DFT (PBEsol) gives the band of the symmetric N-H stretch of NH2 bonded to Si (one mode per cell) at the reacting site after the step NH3(g) → NH2* + H* (at two bonded surface atoms (bare Si and bare Si)) on Si(110) with adsorbed H covering the rest of the surface (supercell cross-section 1.3 nm²) (remark: the product may have lower forms) a harmonic wavenumber of 3394 cm⁻¹.